First-principles data

| formula | symmetry | method | spectral reflectance R(λ) at 450 nm [%] | spectral reflectance R(λ) at 550 nm [%] | spectral reflectance R(λ) at 633 nm [%] | spectral reflectance R(λ) at 650 nm [%] |
|---|---|---|---|---|---|---|
| orthorhombic MgRh₅ | Cmmm | DFT (r2SCAN) | 74 | 75 | 74 | 75 |
| tetragonal ThNi₂Sn₂ | P4/nmm | DFT (r2SCAN) | 42 | 46 | 51 | 52 |
| Y2Ni2Pd | Immm | DFT (r2SCAN) | 54 | 56 | 55 | 54 |
| tetragonal ZrTaSn | P4/nmm | DFT (r2SCAN) | 48 | 52 | 49 | 49 |
| tetragonal Ba₂AuZn | P4/mmm | DFT (r2SCAN) | 48 | 45 | 46 | 51 |
| hexagonal zirconium trichloride | P6₃/mcm | r²SCAN+rVV10 | 8 | 32 | 36 | 37 |
| YInPo2 | R-3m | r²SCAN+rVV10 | 51 | 46 | 42 | 41 |
| tetragonal ZrIr₂In₇ | I4/mmm | DFT (r2SCAN) | 50 | 52 | 50 | 51 |
| pyrochlore Naples yellow | - | DFT (r2SCAN) | 16 | 17 | 15 | 14 |
| tetragonal Sr₂MgPd₃As₄ | P-4m2 | DFT (r2SCAN) | 27 | 28 | 47 | 50 |
| tetragonal Ba₂Au₄Sn₃Bi | P-4m2 | DFT (r2SCAN) | 50 | 52 | 53 | 54 |
| hexagonal BiSc₄N₃ | P6₃/mmc | DFT (r2SCAN) | 26 | 39 | 52 | 56 |
| orthorhombic Ca₃In₄Sn | Cmcm | DFT (r2SCAN) | 63 | 58 | 56 | 57 |
| TiAl28 | I-43m | DFT (r2SCAN) | 88 | 87 | 87 | 87 |
| Sn3Se3S | Cmcm | r²SCAN+rVV10 | 50 | 44 | 41 | 41 |
| tetragonal Nb₂Pd₉Te | P4/mmm | DFT (r2SCAN) | 56 | 61 | 59 | 59 |
| tetragonal TaPt₄Zn₃ | P4/mmm | DFT (r2SCAN) | 54 | 58 | 63 | 65 |
| Zr2SnP | R3m | DFT (r2SCAN) | 49 | 50 | 48 | 48 |
| hexagonal Ba₃Zn₅ | P6₃/mmc | DFT (r2SCAN) | 42 | 55 | 63 | 65 |
| monoclinic Ba₃Pt₂As₄ | C2/m | r²SCAN+rVV10 | 40 | 41 | 44 | 44 |
| PdPt3 | Cmmm | DFT (r2SCAN) | 71 | 77 | 79 | 79 |
| orthorhombic Mg₂RhBi₅ | Cmcm | r²SCAN+rVV10 | 61 | 61 | 62 | 63 |
| hexagonal SrIn₄Sn | P6/mmm | DFT (r2SCAN) | 78 | 82 | 82 | 82 |
| Zr3RuCu2 | P4/mmm | DFT (r2SCAN) | 44 | 50 | 56 | 56 |